Calculated properties

Ag2Mg3 (105) surface (#139)
functional: r2SCAN
surface energy γ: 0.9 J/m2

Y4Cu4W7O32Se (#1)
functional: HSE06
formation energy: -2.2 eV/atom

MgYb2S4 thiospinel
functional: r2SCAN+rVV10
remark: with most of the surface rearranged
elongation of the equilibrium crystal habit: 1
ECS flatness: 1
fraction of the Wulff shape covered by the predominant {hkl} family: 100 %
surface energy weighted by Wulff facet area fractions: 0.659 J/m2
5 nm particle formation energy: -1.804 eV/atom
equilibrium crystal shape (ECS) sphericity Ψ: 0.92

hexagonal Mg3BN3, neutral V_B, B-rich
functional: r2SCAN
formation enthalpy: 5.9 eV

ilmenite-type SnMgO3
functional: G0W0 from r2SCAN, before the exciton
computed QP gap Eg (G₀W₀, no e–h interaction): 5.42 eV

NiBaAs2 (010) surface (#63)
functional: r2SCAN
energy of hydrogen adsorption with the regularized-restored SCAN (r²SCAN) functional: -0.701 eV
ΔE_CO* (r2SCAN): -2.00 eV
difference in adsorption energy (H minus CO) at the r2SCAN level: 1.30 eV

BaGeTeO6 (#149)
functional: r2SCAN+rVV10
shear modulus G: 51 GPa
Young's modulus: 132 GPa

FeGe3 (#2)
functional: r2SCAN
computed E_gap: 0.0 eV

PrAg2KI6 (#5)
functional: r2SCAN+rVV10
theoretical density: 4.81 g/cm^3
formation energy ΔEcp relative to the most competing phases: 62 meV/atom

Cu3Au-type InMg3 (221) surface
functional: r2SCAN
surface energy γ: 0.7 J/m2

Al5Sb3Te3 (#8)
functional: HSE06
computed Eg (direct): 1.25 eV
computed SOC-corrected band gap: 1.18 eV

Sc3Co7B2 (P63/mmc)
functional: r2SCAN
magnetization M: 0.0 μB/atom

V3Ta2C4 (201) surface (#12)
functional: r2SCAN
work function φ: 3.8 eV

MgSc2O (#166)
functional: HSE06
computed E_gap: 0.0 eV

Hf3GeN2 (#194)
functional: r2SCAN
theoretical density: 12.66 g/cm^3
formation energy ΔEcp relative to the most competing phases: 97 meV/atom
cohesive energy Ec: 6.84 eV/atom
electronic density of states at the Fermi level N(EF): 0.28 per eV per atom

tausonite (TiSrO3)
functional: HSE06, of the electrons alone, at long wavelengths
optical refractive index: 2.252
linear birefringence: 0.000
lab value: refractive index 2.41 (cubic, 298 K); TiSrO3 (phase not stated): size of the birefringence 0.0024 (single crystal, fully 18O-substituted, approximate low-temperature maximum, under 1.40 kV/cm along [110], rotating analyzer)

Ge5Te6 (#12)
functional: r2SCAN
formation energy: 0.0 eV/atom

Bi2Sc3P (#164)
functional: r2SCAN
formation energy: -1.1 eV/atom

Tm2SrS4 (101) surface (#62)
functional: r2SCAN
surface energy γ: 0.8 J/m2

V6NbBiSr4O22 (#1)
functional: HSE06
computed E_gap: 1.1 eV

TaTl3Se4 (110) surface (#217)
functional: HSE06, as a correction to r2SCAN+rVV10
ionization energy (HSE06): 5.59 eV
depth of the HSE06 conduction band minimum below the vacuum level: 2.80 eV

HfGd2O5 (#63)
functional: HSE06
computed E_gap: 5.4 eV

Mn2PrGeSi (#107)
functional: r2SCAN
theoretical density: 6.26 g/cm^3
formation energy ΔEcp relative to the most competing phases: 2 meV/atom
electronic density of states at the Fermi level N(EF): 0.48 per eV per atom

CdI2-type NiTe2
functional: r2SCAN+rVV10
E_exfol: 36.0 meV Å⁻²
E_exf (no vdW term): 16.34 meV Å⁻²

Zr3HfO (10-10) surface (#148)
functional: r2SCAN
surface energy γ: 2.0 J/m2

Sc4Y3LaO12 (100) surface (#6)
functional: r2SCAN
surface energy γ: 1.5 J/m2

Ca3Pt2In (Fd-3m)
functional: r2SCAN
elongation of the equilibrium crystal habit: 1
ECS flatness: 1
surface energy weighted by Wulff facet area fractions: 0.573 J/m2
5 nm particle formation energy: -0.616 eV/atom
equilibrium crystal shape (ECS) sphericity Ψ: 0.86

PdGeS (#29)
functional: r2SCAN+rVV10
theoretical density: 6.85 g/cm^3
formation energy ΔEcp relative to the most competing phases: -43 meV/atom
cohesive energy Ec: 4.37 eV/atom

defect chalcopyrite Ga2MnSe4, neutral V_Ga
functional: r2SCAN
change in net magnetic moment per vacancy: 1 μ_B

GeNb2O6 (#15)
functional: HSE06
computed E_gap: 2.8 eV

Zn2CaN2 (0001) surface (#164)
functional: r2SCAN+rVV10
remark: about 0.5 eV less on a face of like energy
semilocal EA: 2.84 eV
depth of the valence band maximum below the vacuum level in semilocal DFT: 3.98 eV

VCr2C2 (Cmcm)
functional: r2SCAN+rVV10
maximum local magnetic moment: 1.77 μ_B
saturation magnetization: 0.00 T
abs(P(EF)): 0.00 %
energy advantage of parallel spin alignment over the best alternative arrangement: -99 meV per magnetic atom